Formula  Theory  Result
junction between YScO3 and Bi0.5Y0.5ScO3 (substrate: Bi0.5Y0.5ScO3(001))  a dielectric-dependent hybrid+SOC  VBM of YScO3 relative to Bi0.5Y0.5ScO3 -0.808 eV; computed energy gap of YScO3 6.56 eV; computed energy gap of Bi0.5Y0.5ScO3 4.20 eV
junction between SrZrO3 and Y0.5La0.5ScO3 (substrate: LaScO3(001))  a dielectric-dependent hybrid+SOC  VBM of SrZrO3 relative to Y0.5La0.5ScO3 -0.612 eV; computed energy gap of SrZrO3 5.90 eV; computed energy gap of Y0.5La0.5ScO3 6.18 eV